HSE06 + Boltzmann transport with a constant mean free path predicts that Au$_{2}$Ga (Cmc2$_{1}$) (r2SCAN structure, axes a < c < b) (remark: the same calculation in r2SCAN missed its lab check) has an ordinary R$_{H}$ at 295 K (H ∥ a, low-field limit, negative if electron-like) of -4.44 ×10⁻¹⁰ m³/C, a weak-field ordinary Hall coefficient at 295 K with the magnetic field along the b axis of 5.59 ×10⁻¹⁰ m³/C, a low-field ordinary Hall coefficient R$_{H}$ at 295 K for B ∥ c of 8.15 ×10⁻¹⁰ m³/C and a low-field ordinary Hall constant at 295 K, averaged over field directions (positive if hole-like) of 3.10 ×10⁻¹⁰ m³/C.
HSE06 predicts that N on O's site in amorphous In-Zn oxide (In:Zn = 1:2) (at an O site originally bonded to Zn at 1.86 Å, Zn at 1.90 Å, Zn at 1.90 Å) (remark: a learned potential made the glass; not checked against measurements, and a related check on crystals missed; a single hole may be bound too weakly; one site in one model) has a (+/0) defect level below the bottom of the conduction band of 0.49 eV, a (0/-) defect level below the bottom of the conduction band of 0.33 eV, a (+/0) defect level above the top of the valence band of 1.75 eV and a (0/-) defect level above the top of the valence band of 1.91 eV.
PBE0-D3(BJ)/SMD//B3LYP-D4 gives the aqueous cleavage of the In-O bond of In(OH)2(H2O)-OSn(OH)3 (a cluster model of an oxide of In, Ga, Zn or Sn, such as IGZO or ITO) by HF2⁻ (3 further explicit waters, etchant at 1 mol/L, a path on which the metal first binds the new group) (remark: this method missed its lab check; in ωB97M-V/SMD it lies below a neighboring minimum, so is no barrier from that side; includes the metal's uptake of water; the metal may hold too few waters; forms with a further bridge, which can be much lower, were left out) a ΔG(TS3, In–O cleavage) vs. separated reactants at 25 °C of -61.8 kJ/mol.
r2SCAN with semicore states gives an O atom (bonded to 1 In, 2 Ga and 1 Zn at 1.90 to 2.36 Å) in non-crystalline InGaZnO$_{4}$ formed by cooling at 3 kelvin per picosecond (defect-free, quenched sample 5) (remark: such values missed their lab check; a learned potential made the glass) a ¹⁷O QCC (C_Q) of 4.79 MHz.
rev-vdW-DF2 gives B out-diffusion at the Ni/Si-terminated NiSi(111) surface (axes b < a < c, 1.3 B atoms/nm², from its most stable site up to 2.15 Å deep to that on the surface) (remark: not checked against measurements) a ZPE-uncorrected overall barrier of 0.02 eV, a ZPE correction to E$_{a}$ of -0.01 eV and a rate prefactor ν at 300 °C of 5.7e+12 s⁻¹.
r2SCAN on r2SCAN+rVV10 geometries gives reacted GaEt3 (split into C4H10ClGa (with Cl from the slab, with no bond to the surface) and C2H5 (on Si)) on Si(100)-(2×1), with one Cl on each dimer atom (coverage 0.85 per nm²) (remark: other products may be lower) a vacuum-level shift upon adsorption (vs. the adsorbate-free surface) of -0.06 eV.
B3LYP-D4/C-PCM predicts that the first intermediate in the aqueous cleavage of the Si-O bond of SiF3-OB(OH)3⁻ (a cluster model of borosilicate glass) by HF2⁻ (3 further explicit waters, etchant at 1 mol/L, associative path; at this point: adduct) (remark: continuum solvation is poor at so high a charge) has a d(Si–O) for the bond to the leaving group of 1.625 Å.
rev-vdW-DF2 gives subsurface interstitial F in stepped Mo(321) (1.8 F atoms/nm², most stable site 2.15 to 4.3 Å deep) (remark: this method missed its lab check on pure metals) a ΔE$_{abs}$ = E(host + F) + ½ E(H$_{2}$, gas) − E(host) − E(HF, gas) of 3.98 eV and a ΔE relative to on-surface F of 5.94 eV.
B2GP-PLYP-D3(BJ)//ωB97X-D3(BJ) predicts that the gas-phase dissociative ionization e⁻ + ZnCl(StBu) → ZnCl + StBu⁺ (rearranged) + 2 e⁻ (remark: not checked against measurements) has an E$_{th}$ (thermochemical, 0 K) of 9.73 eV.
DD-RSH-CAM predicts that molybdenum at the magnesium position (Mo$_\text{Mg}$) in MgAl$_{2}$O$_{4}$ spinel (remark: less sure for a partly filled d or f shell; the host's gap may be too wide) has a (+/0) defect level above the top of the valence band of 6.16 eV, a (+/0) defect level below the bottom of the conduction band of 3.07 eV, a (0/-) defect level above the top of the valence band of 7.59 eV, a (0/-) defect level below the bottom of the conduction band of 1.64 eV, a (-/2-) defect level above the top of the valence band of 8.64 eV and a (-/2-) defect level below the bottom of the conduction band of 0.59 eV.
RPBE//rev-vdW-DF2 gives CH3CH2CH2CH adsorbed on Si/Ti-terminated C54-TiSi2(131) (axes a < b < c) (remark: the same calculation in rev-vdW-DF2 missed its lab check) a formation energy (reference species: CH$_{4}$(g), H$_{2}$(g)) of 3.21 eV.
r2SCAN+rVV10 predicts that Mg-doped polar orthorhombic ZrO$_{2}$ (Pca2₁) with Mg on 3.12% of cation sites and charge-compensating vacancies on 1.56% of O sites ((001) film at +1% biaxial strain, one quasi-random Zr31MgO63 cell) has an average Born effective charge of Mg of 2.27 e, an average Born effective charge of Zr of 5.34 e and an average Born effective charge of O of -2.66 e.
r2SCAN molecular dynamics predicts that a recoiling Ge atom in Ge (Fd$\bar{3}$m) (bonded to 4 Ge, 144-atom cell at 0 K, kicked along [-0.04 -0.73 1], 35° from pointing at a bonded neighbour, on a line that passes 0.6 Å from the Ge atom 4.0 Å ahead, one trajectory after a recoil of 51.4 eV) has an excess potential energy over the defect-free crystal at t = 5.82 fs of 3.00 eV, an excess potential energy over the defect-free crystal at t = 7.82 fs of 5.50 eV, an excess potential energy over the defect-free crystal at t = 12.02 fs of 10.51 eV, an excess potential energy over the defect-free crystal at t = 17.64 fs of 8.68 eV, an excess potential energy over the defect-free crystal at t = 25.89 fs of 14.45 eV and an excess potential energy over the defect-free crystal at t = 39.91 fs of 20.83 eV.
r²SCAN predicts that an O atom (bonded to 3 In and 1 Zn; to 4 In and 1 Zn without the defect; 3.99 Å from the defect) at an O vacancy (charge 0; the missing O was bonded to 3 In; nearest metals In at 1.7 Å, In at 1.8 Å, In at 2.8 Å, In at 3.3 Å and In at 3.7 Å) in a-InZnO (In:Zn = 2:1) (remark: not checked against measurements; a learned potential made the glass; with the core hole its sign may differ) has an initial-state O 1s core-level binding energy shift relative to the O average in the defect-free film of -0.04 eV and an initial-state contribution to the O 1s binding energy shift, referenced to the same atom with no defect present of -0.21 eV.
r2SCAN+rVV10 gives HCl on clean Au(111) (coverage 0.86 per nm², intact) (remark: the real surface's reconstruction is left out) a sum of the net atomic Bader charges over the adsorbate of -0.02 e and a work function shift upon adsorption of 0.13 eV.
transition-state theory on r2SCAN+rVV10 gives dimethylbis(methylcyclopentadienyl)hafnium adsorbed on a-Si$_{3}$N$_{4}$ with 4.3 NH$_{2}$/nm² and 4.3 NH/nm² (2.33 nm² cell, gas at 10 Pa) (remark: not checked against measurements; one patch of a glass that a learned potential made; the slab has a lower form) a log10(θ) at adsorption-desorption equilibrium for the intact molecule, 250 °C, reactions ignored of -6.2.
r²SCAN gives a free-standing 0.83 nm diameter [110] nanowire of Nb (Im$\bar{3}$m) (14 atoms per repeat) (remark: magnetic here, unlike the bulk, perhaps spuriously) a mean change in bond length after relaxation, relative to the as-cut structure of -3.7 % and a max. NW cross-sectional width (nucleus to nucleus) of 7.7 Å.
ωB97X-D3(BJ) gives gaseous Fe(CO)4(SMe2) (name: tetracarbonyl(dimethyl sulfide)iron) a zero-point energy correction of 3.083 eV.
RPBE + defect scattering theory predicts that Al$_{3}$V (I4/mmm) (D022 structure) (remark: not checked against measurements; only the initial slope, as a whole at.% may add far less) has a dilute-limit residual resistivity increase per at.% of excess Al, off-stoichiometry accommodated by vacancies on the V sublattice of 159 μΩ·cm.
RPBE on rescaled r2SCAN geometries predicts that boron at an interstitial site (B$_\text{i}$) in TaN (P$\bar{6}$m2) (another low site, B next to 3 N, 1.70 Å from the nearest ideal N site) (remark: not checked against measurements) has a relative energy (above r2SCAN's most stable site, which has B next to 1 N, host N displaced off the lattice sites; without zero-point energy) of 0.21 eV.
HSE06-D3(BJ)//r2SCAN+rVV10 gives the reaction O-H* + Hf(NMe2)4 → O-Hf(NMe2)3* + HNMe2 (Hf(NMe2)4 = tetrakis(dimethylamido)hafnium) at a full inhibitor layer of methanesulfonic acid (bound by MeSO3H + OH* → CH3SO3* + H2O; 3.4 per nm²), less one molecule per cell, on amorphous SiO$_{2}$ with 4.1×10¹⁴ OH/cm² (1.45 nm² cell) (remark: not checked against measurements; one patch of a glass that a learned potential made; the slab has a lower form) an adsorbed-product state energy with respect to the isolated reactants of -1.00 eV and a ΔE$_{r}$ for non-interacting reactants going to non-interacting products of -0.65 eV.
r2SCAN ΔSCF on HSE06 geometries predicts that a Si atom (bonded to 3 O at 1.64 to 1.73 Å and 1 Al at 2.43 Å; 3.1 Å from the defect's centre; 0.4 Å into the amorphous Al2O3 from the interface) at an O vacancy with added H (charge -1; 1.2 Å into the amorphous Al2O3 from the interface) in a stack of a-Al$_{2}$O$_{3}$/a-SiO$_{2}$ stack (remark: atoms' shifts narrowly missed their lab check; one small model of the interface; atoms move off their sites; the frozen core made Si's shifts 12% too large in test molecules; includes this model's interface dipole) has a Si 2p chemical shift from the average binding energy in the bulk-like region of the amorphous SiO$_{2}$ in the absence of the defect of -2.64 eV.
unimolecular rate theory on CCSD(T)//PBE0-D3(BJ) gives gaseous WCl5 (10 Pa in 100 Pa of N2) (remark: the same calculation in ωB97M-V missed its lab check on main-group rates; spin-orbit coupling is treated only roughly) an upper bound on the total one-step unimolecular decomposition rate constant, as log10(k/s⁻¹), at 100 °C of -19.3, an upper bound on the total one-step unimolecular decomposition rate constant, as log10(k/s⁻¹), at 200 °C of -11.7, an upper bound on the total one-step unimolecular decomposition rate constant, as log10(k/s⁻¹), at 300 °C of -6.9, an upper bound on the total one-step unimolecular decomposition rate constant, as log10(k/s⁻¹), at 400 °C of -3.6 and a lower-limit temperature for total one-step unimolecular decomposition at 0.01 s⁻¹ of 470 °C.
r2SCAN+rVV10 predicts that tetragonal (P42/nmc) Hf0.5Zr0.5O2 with Mg on 3.12% of the cation sites and compensating vacancies on 1.56% of the O sites (clamped to the polar phase's (111) plane at +1% biaxial strain, in its own lowest orientation, one quasi-random Zr16Hf15MgO63 cell) (remark: the tetragonal cell is distorted, and is tetragonal only on average) has a volume/cation of 33.43 Å^3 and an average biaxial film stress σ$_{f}$ (compressive negative) of 0.7 GPa.